First-principles data

r2SCAN gives the Pd-Au-Sn compound PdAuSn8 (C222, orthorhombic) a volume of 24.7 Å3/atom.